First-principles data

CNTi2 (010) (space group C2/m), 4.5 Å film / SevenNet-l3i5 (machine-learned potential) / surface energy 3.10 J/m²
Al2Cu (010) (space group Cmmm), 11.6 Å film / revPBE+D3(BJ) (remark: doubtful: it includes the strain energy of another functional's geometry) / surface energy 1.98 J/m²
CGe7 (010) (space group Cm), 5.7 Å film / GGA-PBEsol / surface energy 0.90 J/m²
Ag2CuSn (space group Pmn21), (100) surface, 9.2 Å film / GGA-PBE (remark: doubtful: it includes the strain energy of another functional's geometry) / surface energy 0.68 J/m²
wurtzite MgSe (space group P63mc), (11-20) surface, 10.5 Å film / r²SCAN / surface energy 0.51 J/m²
ordered Hf0.5Ti0.5Si2 (010) (space group Amm2), 5.4 Å film / PET-OMat-S (machine-learned potential) / surface energy 1.91 J/m²
C3Hf2NZr2 (11-20) (space group R-3m), 8.2 Å film / PET-MAD-S 1.6 (machine-learned potential) / surface energy 3.53 J/m²
chalcopyrite As2MgSi (110), 10.5 Å film / r2SCAN+rVV10 (remark: doubtful: it includes the strain energy of another functional's geometry) / surface energy 0.86 J/m²
AlTaO4 (space group C2/m), (001) surface, 18.5 Å film / GGA-PBE (remark: doubtful: it includes the strain energy of another functional's geometry) / surface energy 0.71 J/m²
alpha-OTi (010) (space group C2/m), 4.1 Å film / SevenNet-0 (machine-learned potential) / surface energy 0.68 J/m²
Al2GaSiSr (11-20) (space group P-3m1), 8.4 Å film / PET-MAD-S 1.6 (machine-learned potential) / surface energy 0.85 J/m²
HfN2Nb (11-20) (space group P-6m2), 6.1 Å film / PET-OMat-S (machine-learned potential) / surface energy 2.08 J/m²
Mo3W4 (001) (space group I4/mmm), 11.0 Å film / GGA-PBEsol / surface energy 4.29 J/m²
CdLa2Pd2 (101) (space group P4/mbm), 5.3 Å film / MACE-MPA-0 (machine-learned potential) / surface energy 0.88 J/m²
Al3AsGa2Sb4 (100) (space group Imm2), 8.7 Å film / PET-OMAD-S (machine-learned potential) / surface energy 0.58 J/m²
CoNiGeSi (space group P21), (100) surface, 4.6 Å film / r2SCAN+rVV10 (remark: doubtful: it includes the strain energy of another functional's geometry) / surface energy 1.35 J/m²